Task: estimate the r2SCAN+rVV10 result for the reaction Zn-O + NH3 → Zn-NH2 + H-O of one molecule with one Zn-O bond in amorphous-phase ZnSnO$_3$ (attack on Zn in one ZnO6 unit, breaking a representative 2.1 Å bond to O with 3 Zn and 1 Sn neighbors at 89°, 107° and 148° to that bond) (remark: barely checked against measurements; a learned potential made the glass; other bonds change too; probably about 0.2 eV too low, to judge by coupled cluster on molecules; the search is unsure in glasses with a metal; the energy may include a settling of the glass).
Answer: reaction barrier measured from the free molecule and the empty glass 1.60 eV

Q: What does r2SCAN+rVV10 give for the reaction S-S + HBr → S-Br + H-S of one molecule with one S-S bond in amorphous GeS2 (at one 2.06 Å bond picked as typical, with the attacked S bonded to 1 S and 1 Ge, and the leaving S to 1 S and 1 Ge at an angle of 94° to the bond) (remark: barely checked against measurements; a learned potential made the glass; probably about 0.2 eV too low, to judge by coupled cluster on molecules)?
A: The reaction barrier measured from the free molecule and the empty glass is 1.25 eV and the E$_{TS}$ − E(lowest state of the molecule beside the bond) is 1.63 eV.